First-principles data

F at an interstitial site in amorphous In-Ga-Zn oxide (In:Ga:Zn = 4:1:1 at. ratio) (charge state -1, F⁻ ion bound to one Zn at 2.05 Å and one In at 2.19 Å) was studied in r2SCAN (remark: a learned potential made the glass), where its highest harmonic LVM wavenumber of the defect in a rigid host equals 338 cm⁻¹ and its Bader charge of that F equals -0.80 e. The reaction O-[C3H9Si]* + MoO2Cl2 → O-MoO2Cl* + [C3H9Si]Cl at a full inhibitor layer of (dimethylamino)trimethylsilane (bound by SiMe3(NMe2) + H* → SiC3H9* + C2H7N; 3.4 per nm²), less one molecule per cell, on amorphous InGaZnO4 with 6.9 OH per nm² (1.16 nm² cell) was studied in HSE06-D3(BJ)//r²SCAN+rVV10 (remark: not checked against measurements; an unconfirmed saddle; one patch of a glass that a learned potential made; other bonds change too; the slab has a lower form), where its energy of the transition state with respect to the separated reactants equals 0.52 eV and its energy barrier with respect to the adsorbed state equals 2.06 eV. Within DD-r²SCAN, the vacancy–tin complex (V_{N}–Sn_{Ga}) in GaN (overall spin moment 0 μB when the defect charge is +2, 1 μB when it is +1) (remark: such values missed their lab check) is found to have a reorganization energy in charge state +2, from the optimized geometry of charge state +1 of 0.77 eV, a mean number of phonons emitted (Huang–Rhys factor) on relaxing in charge state +2 from the charge +1 geometry of 29, an effective phonon frequency ħΩ for charge state +2 in the +2/+1 configuration coordinate diagram of 23 meV, a reorganization energy in charge state +1, from the optimized geometry of charge state +2 of 0.66 eV, a mean number of phonons emitted (Huang–Rhys factor) on relaxing in charge state +1 from the charge +2 geometry of 23 and an effective phonon frequency ħΩ for charge state +1 in the +2/+1 configuration coordinate diagram of 24 meV. gaseous SeMe(SMe) (name: (methanethiolato)(methyl)selenium) was studied in ωB97M-V//ωB97X-D3(BJ), where its cation relaxation energy (E_relaxed − E_neutral geometry) equals -0.74 eV. A surface Si atom (bonded to 4 O, and to O of the adsorbate; 1.5 Å below the adsorbate-free surface's top heavy atom) beside intact adsorbed SiMe3(OMe) on SiO2 (amorphous, dried, strained and exposed Si, free OH: 1.4/nm²) (coverage 0.69 × 10¹⁴ cm⁻²) was studied in r²SCAN on r²SCAN+rVV10 geometries (remark: one small patch, and a learned potential made the glass; the surface is metastable, as it has a lower form), where its Bader charge on Si in the ground state equals 3.23 e and its Bader charge of Si with the core hole (hole charge included) equals 3.35 e. the gas-phase dissociation NFCl2⁻ (in loosely held pieces) → NFCl⁻ (as loosely held pieces) + Cl was studied in ωB97M-V//ωB97X-D3(BJ) (remark: not checked against measurements; a ground state's spin is unsure), where its dissociation energy (T = 0 K) equals 2.14 eV. Within scalar-relativistic r²SCAN, the Mg–Lu pair (neutral atoms, isolated) (in the lowest electronic state located) is found to have a highest occupied one-electron energy level at an internuclear separation of 0.6 Å of -3.06 eV, a highest occupied one-electron energy level at an internuclear separation of 0.7 Å of -3.13 eV, a highest occupied one-electron energy level at an internuclear separation of 0.8 Å of -3.56 eV, a highest occupied one-electron energy level at an internuclear separation of 0.9 Å of -3.39 eV, a highest occupied one-electron energy level at an internuclear separation of 1 Å of -3.16 eV and a highest occupied one-electron energy level at an internuclear separation of 1.1 Å of -3.22 eV. Within r²SCAN+rVV10, MoCl5 adsorbed on a full inhibitor layer of (dimethylamino)trimethylsilane (bound by SiMe3(NMe2) → SiC5H14N* + ½ H2; 2.0 per nm²), less one molecule per cell, on bare Mo(110) (1.54 nm² cell) (remark: not checked against measurements) is found to have an adsorption energy of the intact molecule, negative when bound of -7.35 eV. the gas-phase reaction cyclo[CH(SiI3)CHCHCHCH] → cyclo[C(SiI2)CHCHCHCH] + HI was studied in rev-vdW-DF2//PBE0-D3(BJ) (remark: not checked against measurements), where its molar reaction enthalpy at 298 K equals 231.7 kJ mol⁻¹. A free-standing (111) nanofilm (thickness 3.11 nm) of Ir [Fm-3m] (14 atomic planes, ordered array of 7.8 O adatoms per nm² on the upper surface) was studied in PBEsol + non-self-consistent spin-orbit coupling on rescaled r²SCAN geometries, where its Fermi-level DOS normalized per conductor atom equals 0.969 states/(eV atom). The reaction RuO4 → RuO3* + O* at a full inhibitor layer of butylphosphonic acid (bound by BuPO3H2 → PC4H10O3* + ½ H2; 5.4 per nm²) on clean copper (111) surface (supercell area of 1.48 nm²) was studied in r²SCAN+rVV10 (remark: not checked against measurements; a higher saddle may lie on the way; from a constrained structure, not a true saddle; the adsorbed precursor is ionized, so this holds only at about one per cell; the inhibitors move aside, over an unknown barrier), where its energy barrier with respect to the adsorbed state equals 1.53 eV. Within r²SCAN+rVV10, ZnEt2 on the adsorbate-free W(110) surface (undissociated, 0.88 molecules/nm²) (remark: at best metastable, as a reacted form is lower in r2SCAN+rVV10) is found to have a min. d(Zn–W), adsorbate Zn to surface W of 2.57 Å, a min. d(C–W), adsorbate C to surface W of 2.33 Å, a min. d(H–W), adsorbate H to surface W of 2.17 Å, a largest Δd(Zn-C) on adsorption of 0.318 Å, a largest Δd(C-H) on adsorption of 0.031 Å and a largest Δd(C-C) on adsorption of -0.010 Å. an unsupported 6-cation-layer HfO2 (101) slab cleaved from the tetragonal P42/nmc phase (indexing cell 3.6 × 3.6 × 5.2 Å, adsorbates: none, defects per 45 Å² cell: 1 Ca_Hf and 1 V_O, dopant location: middle layers) was studied in one-shot HSE06 on r²SCAN+rVV10 orbitals and geometries (remark: not checked against measurements; the doped film is only metastable; the k-mesh can miss a band edge), where its ionization potential (IP) at the face with the higher vacuum level equals 7.90 eV, its IE (lower-E_vac face) equals 7.66 eV, its χ (face with higher E_vac) equals 2.15 eV, its electron affinity of the surface with the lower vacuum level equals 1.91 eV and its calculated energy band gap (counting any surface states) equals 5.75 eV. Within r2SCAN, tungsten incorporated on the nickel sublattice (W_{Ni}) in NiSi [Pnma] is found to have a relaxation volume V_rel calculated with a supercell of 192 lattice sites of 8.6 Å^3, a shortest defect–Si distance of 2.36 Å, an off-center displacement of the W defect atom of 0.16 Å and a Q_Bader(W), defect atom of 0.13 e. Within rev-vdW-DF2//r²SCAN+rVV10, the etch step *NiCl + *Cl → NiCl2(g) (the Ni is an adatom, and takes Cl from the terrace) on NiAl(110), terrace coverage 6.5 Cl/nm² (cell area 0.92 nm²) (remark: not checked against measurements; the open-shell product is less sure) is found to have an overall reaction energy to the desorbed products of 3.03 eV. Tantalum incorporated on the barium sublattice (Ta_{Ba}) in tetragonal BaO3Ti was studied in r2SCAN (remark: the perfect host is probably unstable at 0 K; the spin is unsure), where its no. of unpaired electrons for defect charge +3 equals 0.0 and its no. of unpaired electrons for defect charge +2 equals 1. The reaction C6H5S* + H2 → PhSH + H* at a full inhibitor layer of benzenethiol (bound by PhSH + NH2* → C6H5S* + NH3; 3.4 per nm²) on amorphous Si3N4 film surface with NH2 and NH site densities of 4.3 and 4.3 nm⁻², respectively (1.16 nm² supercell, gas pressure 10 Pa) was studied in transition-state theory on r²SCAN+rVV10 (remark: this method missed its lab check on layers' densities and losses; its edge-sharing tetrahedra may be unusually reactive; one patch of a glass that a learned potential made; the slab has a lower form), where its log10 k in s⁻¹ for the product desorption step at 250 °C equals 10.6 and its log10 of the reactive sticking probability at 250 °C equals -23.2. a supported Pt_6 cluster on bare WC(0001), W-terminated (most favorable adsorption geometry found, cluster unreacted with the surface) was studied in PBEsol (remark: the same calculation in r2SCAN+rVV10 missed its lab check; a larger cell may hold a lower, longer shape), where its average adatom–adatom binding energy per atom of the cluster, isolated-adatom reference (positive = attractive) equals 0.19 eV, its E_detach (one atom to an isolated adatom) equals 0.51 eV, its formation energy per atom with respect to bulk metal equals -0.74 eV, its E_4 + E_2 − E_N (adsorbed clusters, N the total number of atoms) equals 0.60 eV and its E_3 + E_3 − E_N (adsorbed clusters, N the total number of atoms) equals 0.56 eV. One N2 molecule in vitreous Al2O3 (TS for passage through one cell's bottleneck, a ring of 5 Al and 5 O, centre 0.79 Å from the closest atom of the undisturbed matrix, closest approach of N to Al 2.18 Å) was studied in r²SCAN+rVV10 (remark: a learned potential made the glass; bonds of the glass change; for the intact gas, which may also react with the glass; a lower path may be missing), where its highest harmonic frequency from the guest-only partial Hessian equals 2280 cm⁻¹, its 2nd largest harmonic wavenumber of the guest species with the host immobilized equals 420 cm⁻¹, its harmonic vibrational frequency of the guest's 3rd highest mode with the glass atoms frozen equals 380 cm⁻¹, its 4th highest harmonic frequency from the guest-only partial Hessian equals 300 cm⁻¹ and its 5th highest harmonic frequency from the guest-only partial Hessian equals 260 cm⁻¹. O-site vacancy in amorphous quaternary In–Ga–Zn–O, In:Ga:Zn = 1:3:2 (E_F = E_CBM, μ = ½E(O2)) was studied in HSE06 (remark: a learned potential made the glass; not checked against measurements), where its formation energy spread (1σ) over sites at charge +2 equals 0.64 eV and its formation energy spread (1σ) over sites at charge 0 equals 0.38 eV. Within r²SCAN on r²SCAN+rVV10 geometries, a vacuum-separated HfO2 (100) slab containing 6 cation planes and constructed from the non-centrosymmetric orthorhombic structure (space group Pca2_1) (polar axis c, 1×2 cell, bare, doped with 1 Al for Hf and 1 interstitial H per 51 Å² cell, dopants in the outermost cation layer) (remark: the same calculation in r2SCAN+rVV10 missed its lab check; the doped film is only metastable; the doped film is only metastable with the dopants in the middle) is found to have an energy change on moving Al from the slab center to the given site (negative if downhill) of -1.640 eV per Al. Ti/C co-substituted B1-Al0.67Sc0.33N (Ti on 4.17% of cation sites, C on 4.17% of anion sites) (0 GPa, Al30Sc16Ti2C2N46 quasirandom supercell, single configuration) was studied in r²SCAN+rVV10, where its unit-cell volume per cation site equals 18.91 Å^3. An In atom (neighbours O at 2.07, 2.08, 2.13, 2.15 and 2.15 Å; nearest metal Ga at 2.93 Å; 3.0 Å from the defect) at an O vacancy (charge +2; the missing O was bonded to 2 In and 2 Ga; nearest metals Ga at 2.0 Å, In at 2.4 Å, In at 3.0 Å, Ga at 3.1 Å and In at 3.3 Å) in amorphous indium gallium oxide with an atomic In:Ga ratio of 1:5 was studied in r2SCAN (remark: such values missed their lab check, which had only other elements; a learned potential made the glass; includes a lasting rearrangement of the glass), where its ¹¹⁵In NQCC (C_Q) equals 372 MHz and its EFG tensor asymmetry equals 0.18. Within r²SCAN+rVV10, pyridine adsorbed on bare monoclinic ZrO2(-111) (undissociated, 0.75 molecules/nm²) is found to have an adsorbate charge state from Bader charge analysis (net charge, electron gain negative) of 0.06 e and a vacuum energy level shift on adsorption of -1.04 eV.